Calculated properties

H interstitial near the SiO2/Si(001) interface (model 2), bonded to 2 Si (charge +1) or 1 Si (charge -1), 0.4 Å into Si from interface 2 by r2SCAN meta-GGA (remark: one site in one model; a metastable level in HSE06; its depth differs with its charge; the same calculation in HSE06 missed its lab check) -> thermodynamic charge-state transition energy (+1/0) from the top of the silicon valence band 0.61 eV
an O vacancy near the interface of HfO2/SiO2 on Si(001), 0.1 Å into the amorphous HfO2 from interface 2, the first interface of SiO2 with HfO2, at a site bonded to 2 Hf + 1 Si by r2SCAN meta-GGA (remark: one site in one model; one charge is only metastable; the defect moves or rebonds away from this site; includes a wider rearrangement of the stack; not converged with the cell's size; a lower structure may be missing; the same calculation in HSE06 missed its lab check) -> thermodynamic charge-state transition energy (+2/+1) from the top of the silicon valence band 1.78 eV